Simulation summary

r2SCAN+rVV10 predicts that Bi$_7$La$_3$ (space group Cmmm, no. 65) has a σ$_{abs}$/V for a small spherical nanoparticle in water at λ = 400–700 nm of 13 μm²/μm³ and a σ$_{abs}$/V for a small spherical nanoparticle in water at λ = 700–1350 nm of 4.4 μm²/μm³.
r2SCAN predicts that Sc6GeSe5 (space group C2/m) has a σ$_{abs}$/V for a small spherical nanoparticle in water at λ = 400–700 nm of 16 μm²/μm³ and a σ$_{abs}$/V for a small spherical nanoparticle in water at λ = 700–1350 nm of 21 μm²/μm³.
r2SCAN gives AgAuIn$_4$ (space group P4/mmm, no. 123) a σ$_{abs}$/V for a small spherical nanoparticle in water at λ = 400–700 nm of 7.4 μm²/μm³ and a σ$_{abs}$/V for a small spherical nanoparticle in water at λ = 700–1350 nm of 3.6 μm²/μm³.
r2SCAN gives Al$_2$MnTa (space group P4mm, no. 99) a σ$_{abs}$/V for a small spherical nanoparticle in water at λ = 400–700 nm of 6.1 μm²/μm³ and a σ$_{abs}$/V for a small spherical nanoparticle in water at λ = 700–1350 nm of 2.1 μm²/μm³.
r2SCAN gives Mg2Co5GaB2 (space group P4/mbm) a σ$_{abs}$/V for a small spherical nanoparticle in water at λ = 400–700 nm of 19 μm²/μm³ and a σ$_{abs}$/V for a small spherical nanoparticle in water at λ = 700–1350 nm of 6.4 μm²/μm³.
r2SCAN predicts that Ca$_3$Co$_2$Ge$_7$ (space group Cmmm, no. 65) has a σ$_{abs}$/V for a small spherical nanoparticle in water at λ = 400–700 nm of 15 μm²/μm³ and a σ$_{abs}$/V for a small spherical nanoparticle in water at λ = 700–1350 nm of 6.3 μm²/μm³.
r2SCAN gives SrLaRhO4 (space group I4mm) a σ$_{abs}$/V for a small spherical nanoparticle in water at λ = 400–700 nm of 6.6 μm²/μm³ and a σ$_{abs}$/V for a small spherical nanoparticle in water at λ = 700–1350 nm of 0.75 μm²/μm³.
r2SCAN gives Sr4IrGa3 (space group Pmm2) a σ$_{abs}$/V for a small spherical nanoparticle in water at λ = 400–700 nm of 23 μm²/μm³ and a σ$_{abs}$/V for a small spherical nanoparticle in water at λ = 700–1350 nm of 8.1 μm²/μm³.
r2SCAN gives In$_2$Pd$_2$RhSnY$_3$ (space group Amm2, no. 38) a σ$_{abs}$/V for a small spherical nanoparticle in water at λ = 400–700 nm of 14 μm²/μm³ and a σ$_{abs}$/V for a small spherical nanoparticle in water at λ = 700–1350 nm of 7.0 μm²/μm³.
r2SCAN+rVV10 gives TaTe$_4$ (space group P4/mcc, no. 124) a σ$_{abs}$/V for a small spherical nanoparticle in water at λ = 400–700 nm of 10 μm²/μm³ and a σ$_{abs}$/V for a small spherical nanoparticle in water at λ = 700–1350 nm of 3.9 μm²/μm³.
r2SCAN predicts that La$_3$Ru (space group Cmcm, no. 63) has a σ$_{abs}$/V for a small spherical nanoparticle in water at λ = 400–700 nm of 15 μm²/μm³ and a σ$_{abs}$/V for a small spherical nanoparticle in water at λ = 700–1350 nm of 5.1 μm²/μm³.
r2SCAN gives AgRh5S8 (space group F-43m) a σ$_{abs}$/V for a small spherical nanoparticle in water at λ = 400–700 nm of 13 μm²/μm³ and a σ$_{abs}$/V for a small spherical nanoparticle in water at λ = 700–1350 nm of 5.9 μm²/μm³.
r2SCAN gives GaIrRh$_6$ (space group P4/mmm, no. 123) a σ$_{abs}$/V for a small spherical nanoparticle in water at λ = 400–700 nm of 8.2 μm²/μm³ and a σ$_{abs}$/V for a small spherical nanoparticle in water at λ = 700–1350 nm of 1.7 μm²/μm³.
r2SCAN predicts that Au$_2$MgSr$_2$ (space group P4/mbm, no. 127) has a σ$_{abs}$/V for a small spherical nanoparticle in water at λ = 400–700 nm of 43 μm²/μm³ and a σ$_{abs}$/V for a small spherical nanoparticle in water at λ = 700–1350 nm of 6.3 μm²/μm³.
r2SCAN predicts that Fe$_4$Si$_4$YZr (space group P4/mmm, no. 123) has a σ$_{abs}$/V for a small spherical nanoparticle in water at λ = 400–700 nm of 17 μm²/μm³ and a σ$_{abs}$/V for a small spherical nanoparticle in water at λ = 700–1350 nm of 6.1 μm²/μm³.
r2SCAN predicts that HfPdAuZn (space group F-43m) has a σ$_{abs}$/V for a small spherical nanoparticle in water at λ = 400–700 nm of 26 μm²/μm³ and a σ$_{abs}$/V for a small spherical nanoparticle in water at λ = 700–1350 nm of 4.2 μm²/μm³.